{"formula": "tetragonal Sc2Ni9Sn", "sg": "P4/mmm", "xc": "r²SCAN", "Fermi-level DOS including spin-orbit effects [per eV per atom]": 0.71}
{"formula": "tetragonal HfZn2Ga", "sg": "P4/mmm", "xc": "r²SCAN", "Fermi-level DOS including spin-orbit effects [per eV per atom]": 0.26}